Calculated properties

1. W2C (P-31m), vacancy-assisted Ti migration, on W's site, paired with a vacancy of W: PBEsol on r2SCAN geometries (remark: the same calculation in r2SCAN missed its lab check) extrinsic diffusion activation energy (fixed vacancy concentration) 3.05 eV
2. gaseous RuF3(NH2), name: amidotrifluororuthenium: ωB97X-D3(BJ) (remark: a ground state's spin is unsure) maximum Hirshfeld net spin (α − β) at any one fluorine centre 0.20, Hirshfeld spin population ρ_s(amido) 0.50
3. O3/a-SiO2 (2.1 OSiMe3 nm⁻², 2.1 OH nm⁻²), coverage 0.69 per nm², intact: rev-vdW-DF2//r2SCAN+rVV10 (remark: not checked against measurements; one small patch, and a learned potential made the glass; the surface is metastable, as it has a lower form; at best metastable, as a reacted form is lower in r2SCAN+rVV10) electronic adsorption energy ΔE_ads, exothermic negative -0.22 eV
4. reaction Ti(N(CH3)2)3(Cp)* → Ti(cyclo[CCHCHCHCH])(N(CH3)2)3* + H* on Si-terminated C49-TiSi2(021) (axes a < c < b): harmonic transition-state theory on rev-vdW-DF2 (remark: this method missed its lab check on barriers) base-10 logarithm of the forward reaction rate constant in s⁻¹ at 200 °C 5.5, base-10 logarithm of the forward reaction rate constant in s⁻¹ at 300 °C 6.8, base-10 logarithm of the forward reaction rate constant in s⁻¹ at 400 °C 7.7, common logarithm of the rate constant of the back reaction in s⁻¹ per site, at 300 °C and unit coverages 3.2, log10 of the reactive uptake coefficient per gas-surface collision at T = 300 °C -4.0
5. gas-phase dissociative electron attachment e⁻ + nPrOH → CH3CH2CHOH + H⁻, parent molecule: 1-propanol: r2SCAN-D4//ωB97X-D3(BJ) (remark: not checked against measurements) thermochemical threshold at 0 K 3.10 eV
6. amorphous InGaZnO4 of low density (4.75 g/cm³), O atom (bonded to 2 In and 1 Ga; 3.90 Å from the defect) at an O vacancy holding two H (charge +2; as one H on metal and a hydroxyl; the missing O was bonded to 1 In, 1 Ga and 1 Zn; nearest metals Ga at 1.8 Å, In at 2.1 Å, Zn at 2.6 Å, Ga at 3.1 Å and Zn at 3.8 Å): HSE06 on r2SCAN geometries (remark: such values missed their lab check; a learned potential made the glass) nuclear quadrupole coupling constant C_Q of ¹⁷O 6.11 MHz
7. interstitial F at the coincidence interface of B20 CoSi(001) with Ti-terminated TiN(111), one solute atom per 1.15 nm², matched at 6:15 surface cells, rotated by 0°, TiN strained by 1.5% and -2.4%: DFT-r2SCAN (remark: this method missed its lab check; an idealized interface, with no sites tried inside the TiN; may not be fully relaxed; the host has moments that may be an artifact; the interface was relaxed in a higher electronic state; the conductor would break within itself first) ΔW_sep per solute atom (Rice-Wang), solute on the TiN fracture surface, negative for embrittlement -3.22 eV, segregation-induced change in W_sep per unit area (solute staying on the TiN fracture surface) -0.45 J/m^2
8. face-centered cubic Co, Sc_Co: RPBE (remark: this method missed its lab check) elastic dipole P, with P_ij = P δ_ij (positive for expansion of the host) 9.9 eV
9. CH_Se defect in free-standing single-layer 2H-WSe2: dielectric-dependent range-separated hybrid r2SCAN (remark: a shallow level, mostly set by the cell's size; depends on the cell's size; such values missed their lab check) E(0/-1) - E_VBM 0.79 eV, E_CBM - E(0/-1) 1.79 eV, charge-state transition energy E(0/-1) on the absolute vacuum scale -4.98 eV
10. otherwise hydrogen-covered GaN(0001) surface, reaction H2(g) + Cl* → H* + HCl(g) (exchange with a surface group; the molecule's H atom bonds to the surface group's Cl atom, and the rest of the molecule stays on the surface) at a surface Ga atom, H on three top atoms in four, a neighbouring Ga bears H, 1.05 nm² cell: HSE06-D3(BJ)//r2SCAN+rVV10 (remark: not checked against measurements) adsorption energy prior to reaction, negative for binding -0.30 eV, reaction energy ΔE, separated reactants → separated products 1.16 eV
11. S at the Σ5 (310)[001] symmetric tilt grain boundary in bcc Mo, interstitial, 1.27 solute atoms per nm²: r2SCAN + Landauer transport (remark: this method missed its lab check on pure metals' clean boundaries; may not be converged) solute contribution to the specific grain boundary resistance 0.113 fΩ m², area-specific resistance 0.781 fΩ m², mean electron reflectivity 48.9 %, ballistic Landauer conductance per unit area 0.6264 ×10¹⁵ S/m²
12. bare monoclinic HfO2(001), etch step CHF3(g) → CHF2 (on 1 Hf and 1 O) + F (on 2 Hf) (CHF3 breaking its C-F bond), 1.06 nm² cell: rev-vdW-DF2//r2SCAN+rVV10 (remark: not checked against measurements; the surface is metastable, as it has a lower form) pre-reaction adsorption energy, negative for a bound state -0.46 eV, ΔE from the separated reactants to the product -2.83 eV